formula	system	functional	remark	non-dissociative adsorption energy (negative if bound) [eV]
amorphous SiO2 with 4.1 OH/nm²	SiH4 adsorbed, simulation cell cross-section 1.45 nm²	r2SCAN+rVV10	not checked against measurements; one patch of a glass that a learned potential made; the slab has a lower form	-0.33